When the defect pair of manganese and off-center fluorine, each replacing one aluminum atom, in aluminum [Fm-3m, #225] (108-site cell, d_pair = 3.41 Å, site-to-site distance 3.99 Å, 2 host neighbors in common, CN(F–Al) = 3) is calculated with r²SCAN, the relaxation volume change ΔV_rel on pairing is 0.4 Å³, the greatest distance moved by a host atom is 0.18 Å, the partial charge on manganese from Bader analysis is -0.37 e, the nearest Mn–Al separation is 2.76 Å, the displacement of Mn from the ideal lattice site is 0.02 Å and the partial charge on fluorine from Bader analysis is -1.05 e.

We ran PBEsol ΔSCF on HSE06 geometries on an O atom (bonded to 1 H at 0.98 Å and 3 In at 2.11 to 2.34 Å; bonded to the added H; 2.3 Å into the amorphous In2O3 from the interface) at an O vacancy with added NH (charge +4; 1.3 Å into the amorphous In2O3 from the interface) in a stack of amorphous HfO2 on amorphous In2O3 (remark: atoms' shifts narrowly missed their lab check; one small model of the interface; includes a wider rearrangement of the stack; atoms move off their sites; the passivant doesn't stay bonded at the defect) and found that its O 1s binding energy shift relative to the average inside the defect-free amorphous In2O3 is 2.02 eV, its O 1s initial-state shift with respect to the average binding energy in the interior of the amorphous In2O3 without the defect is 1.21 eV and its O 1s CLS, screening part (ref. mean line inside defect-free a-In2O3) is 0.81 eV.

When Se at the O position in alpha-aluminium oxide [R-3c, #167] (spin state with total moment 0 μB for defect charge +6 and 1 μB for defect charge +5) is calculated with r²SCAN (remark: it has rearranged away from the named sites; an unsure charge correction; one charge would lose its carrier to a band; such energies were too low in their lab check), the vertical transition energy for radiative electron capture, initial charge state +6 is 6.27 eV and the vertical photoionization energy for hole emission from charge state +6 is 0.88 eV.

When an In atom (bonded to 4 O; to 5 O without the defect; 2.54 Å from the defect) at interstitial H (charge -1; as H on metal; nearest metals Ga at 1.6 Å, Ga at 2.3 Å, In at 2.5 Å, Ga at 3.0 Å and Ga at 3.2 Å) in a-InGaZnO4 (cooling rate 270 K/ps) is calculated with r²SCAN (remark: not checked against measurements; a learned potential made the glass; usually not the lowest form at this charge; without the cell's charged background, about 0.2 eV higher per unit of positive charge; with the core hole its sign may differ), the initial-state In 1s core-level shift (CLS) from the mean In binding energy in the defect-free film is 0.22 eV and the In 1s binding energy shift without final-state effects, relative to the same atom in the absence of the defect is 0.48 eV.